Simulation summary

[DFT (PBE)] monoclinic SnGeSi10 in Cm, -1% (100) biaxial strain: orientationally averaged effective hole mass (harmonic average) = 0.201 m_e, E_strain = 2.794 meV atom⁻¹, mean in-plane stress σ_∥ (positive = tensile) = -2.003 GPa
[DFT (PBEsol)] monoclinic CsLuC2O6 in C2/c, at a pressure of 5 GPa (remark: doubtful): orientationally averaged effective hole mass (harmonic average) = 2.833 m_e
[vdW-DF-cx] orthorhombic PbSrHfSnO6 in Pmmm, at a pressure of 12 GPa: orientationally averaged effective hole mass (harmonic average) = 0.583 m_e
[DFT (PBE)] ferroelectric LiTaO3 in R3c, +0.5% (0001) biaxial strain (remark: doubtful): orientationally averaged effective hole mass (harmonic average) = 2.041 m_e
[DFT (PBEsol)] tetragonal HfZrGe2O8 in I-4, +2.25% (100) biaxial strain, out-of-plane dimension fixed (remark: doubtful): orientationally averaged effective hole mass (harmonic average) = 1.322 m_e
[DFT (PBEsol)] β-Si3N4 in P63/m, -0.75% biaxial strain in the (10-10) plane: orientationally averaged effective hole mass (harmonic average) = 1.019 m_e, E_strain = 1.820 meV atom⁻¹, mean in-plane stress σ_∥ (positive = tensile) = -3.608 GPa
[DFT (PBEsol)] monoclinic GaAl5P6 in Cm, +3% (100) biaxial strain: orientationally averaged effective hole mass (harmonic average) = 0.308 m_e, E_strain = 13.69 meV atom⁻¹, mean in-plane stress σ_∥ (positive = tensile) = 3.500 GPa
[DFT-LDA] monoclinic HfZrCl8 in P2, +1.5% (001) biaxial strain, out-of-plane dimension fixed (remark: doubtful): orientationally averaged effective hole mass (harmonic average) = 2.030 m_e